DFT results

According to DFT (r2SCAN), ReRu2Al3Ge2 in P4/mmm has a volume of 13.9 Å³/atom. At the r²SCAN+rVV10 level, Pb4Bi3 in R-3 shows a volume of 31.7 Å³/atom. According to DFT (PBEsol), Ti3Ta3N7 in R3 has a volume of 10.4 Å³/atom. At the optB86b-vdW level, Pb3As2 in R-3m shows a volume of 29.0 Å³/atom. According to DFT (r2SCAN), Sr4HgAl6O14 in I-42m has a volume of 16.6 Å³/atom. According to r²SCAN+rVV10, ZnGaAsS in R3m has a volume of 21.0 Å³/atom. According to r²SCAN+U, chromium tantalate in P2/m has a volume of 11.3 Å³/atom. At the HSEsol level, HgAl2Te4 in I-4 shows a volume of 31.5 Å³/atom.